Calculated properties

surface reaction CH3OH_ads → CH3O_ads + H_ads on Mo(110) with 10.7 × 10¹⁴ cm⁻² of preadsorbed F, 1.12 nm² cell | RPBE//rev-vdW-DF2 (remark: not checked against measurements; the layer rearranges into a lower form than its reference; the layer has a lower arrangement that the search missed) | reaction energy relative to isolated adsorbed species, without coadsorbate interactions: -1.37 eV